Compound; Theory; Remark; Rate per path of hopping in the second easiest direction (25 °C) [s⁻¹]; Rate per path of hopping in the second easiest direction (100 °C) [s⁻¹]; Rate per path of hopping in the second easiest direction (250 °C) [s⁻¹]; Rate per path of hopping in the second easiest direction (400 °C) [s⁻¹]
single Ga adatom on uncoated RuAl(110); transition-state theory on rev-vdW-DF2; the same calculation in r2SCAN+rVV10 missed its lab check on barriers; 0.042; 27; 43000; 2.6e+06
a single F adatom on bare wurtzite ZnO(10-10); transition-state theory on r²SCAN+rVV10; "this method missed its lab check on barriers; may depend on the cell and k-mesh"; 3.8e-17; 2.8e-11; 0.00014; 0.74